Calculated properties

Ga$_{4}$AlAsP$_{2}$Sb$_{2}$ [Cm, no. 8] was studied in HSE06@PBE, where its computed band gap equals 0.99 eV.

Within DFT (PBE), Pt incorporated on the Na sublattice (Pt$_{Na}$) (site 2 of 2) in sodium cadmium sulfide (Na$_{2}$Cd$_{3}$S$_{4}$) [P$\bar{4}$3m, no. 215] (1 in every 8 substituted) (remark: doubtful: it includes the strain energy of another functional's geometry) is found to have a substitutional energy of 3.78 eV.

Within optB86b-vdW, the (110) face of rock-salt InN [Fm$\bar{3}$m, no. 225] (9.8 Å thick film) (remark: doubtful: it includes the strain energy of another functional's geometry) is found to have a surface energy of 1.74 J/m².

Ta incorporated on the W sublattice (Ta$_{W}$) (site 2 of 3) in W-Mo compound W$_{5}$Mo [Cmmm, no. 65] (x_Ta = 5%) was studied in DFT (PBE), where its average DOS within approximately ±0.4 eV of the Fermi level equals 0.493 states/eV per atom.

The (11$\bar{2}$0) face of magnesium mercury sulfide (MgHg$_{2}$S$_{3}$) [P3m1, no. 156] (8.2 Å thick film) was studied in LAK (remark: doubtful: it includes the strain energy of another functional's geometry), where its surface energy equals 0.37 J/m².

Within revTPSS, W$_{2}$Mo$_{2}$TeS$_{3}$Se$_{4}$ [Pm, no. 6] (remark: doubtful) is found to have an effective mass of electrons of 0.67 m_0.

The (110) face of Fe$_{2}$NiNO [I4mm, no. 107] (4.0 Å thick film) was studied in DFT-LDA (remark: doubtful: it includes the strain energy of another functional's geometry), where its surface energy equals 1.38 J/m².

Mg incorporated on the Li sublattice (Mg$_{Li}$) in Li-Pd compound LiPd$_{7}$ [Fm$\bar{3}$m, no. 225] (1 in every 4 substituted) was studied in DFT (PBEsol) (remark: doubtful), where its average DOS within approximately ±0.4 eV of the Fermi level equals 1.117 states/eV per atom.

Within DFT (PBEsol), Fe incorporated on the Ga sublattice (Fe$_{Ga}$) in indium gallium phosphide (In$_{3}$GaP$_{4}$) [Amm2, no. 38] (1 in every 4 substituted) is found to have a unit cell dimension a of 4.071 Å, a cell length b of 8.115 Å, a c-axis lattice parameter of 11.54 Å, an average distance from the impurity site to the 4 nearest atoms of 2.313 Å and a relative change in volume per atom of -0.784 %.

The (11$\bar{2}$0) face of indium gallium aluminum arsenide (In$_{2}$GaAl$_{2}$As$_{5}$) [R3m, no. 160] (4.2 Å thick film) was studied in DFT-LDA, where its CBM depth below vacuum equals 3.78 eV.

the Th-Rh-Al compound ThRhAl [P$\bar{6}$2m, no. 189] was studied in SevenNet-0 (machine-learned potential), where its elastic constant C$_{44}$ equals 18.77 GPa, its Poisson's ratio (Voigt–Reuss–Hill average) equals 0.433, its longitudinal wave velocity of the polycrystalline aggregate equals 3.852 km s⁻¹, its transverse sound velocity v$_{t}$ of the polycrystalline aggregate equals 1.324 km s⁻¹ and its Debye temperature Θ$_{D}$ from the average sound velocity equals 163.1 K.

A 2D slab of indium gallium selenide (InGaSe$_{2}$) [Cm, no. 8] (1L) was studied in HSE06@PBE (remark: doubtful), where its CBM depth below vacuum equals 3.79 eV.

magnesium zinc oxide (Mg$_{5}$Zn$_{3}$O$_{8}$) [I4/mmm, no. 139] was studied in DFT (PBE) (remark: doubtful: it includes the strain energy of another functional's geometry), where its ΔE$_{mix}$ vs. Fm$\bar{3}$m ZnO and Fm$\bar{3}$m MgO equals -5.792 meV per atom.

Within DFT (PBEsol), As incorporated on the Ge sublattice (As$_{Ge}$) (next to 2 Ge and 2 Si) in Ge$_{2}$Si$_{3}$ [P$\bar{1}$, no. 2] (1 in every 16 substituted) (remark: doubtful: it includes the strain energy of another functional's geometry) is found to have a substitutional energy of 0.44 eV.

CsNC [Amm2, no. 38] was studied in r2SCAN+D4, where its volume equals 25.2 Å³/atom.

Within PW91, the (0001) face of β-Si$_{3}$N$_{4}$ [P6$_{3}$/m, no. 176] (4.4 Å thick film) is found to have a CBM depth below vacuum of 4.62 eV. In experiments on Si3N4 (amorphous), the electron affinity is 2.1 eV.